Q: What does r2SCAN+rVV10 give for the reaction C4H10O3P* + H* → C4H10 + HO3P* at a full inhibitor layer of butylphosphonic acid (bound by BuPO3H2 + OH* → PC4H10O3* + H2O; 3.4 per nm²) on amorphous SiO2 with 4.1 OH per nm² (1.45 nm² cell) (remark: one patch of a glass that a learned potential made; the slab has a lower form)?
A: The Bader partial charge on the reacting O atom in the transition-state structure is -1.55 e, the Bader partial charge on the reacting H atom in the transition-state structure is 0.26 e, the Bader partial charge on the reacting C atom in the transition-state structure is -0.32 e and the Bader partial charge on the reacting P atom in the transition-state structure is 3.52 e.

Q: What does DFT-r2SCAN give for an O atom (bonded to 2 In, 1 Ga and 1 Zn; 3.68 Å from the defect) at an O vacancy (charge +2; the missing O was bonded to 1 In and 2 Ga; nearest metals Ga at 1.6 Å, Ga at 2.1 Å, In at 2.3 Å, In at 3.3 Å and Zn at 3.6 Å) in amorphous InGaZnO4 cooled from the melt at 270 K/ps (remark: such values missed their lab check; a learned potential made the glass; includes a lasting rearrangement of the glass)?
A: The ¹⁷O NMR quadrupolar coupling parameter C_Q is 2.23 MHz and the η (EFG) is 0.55.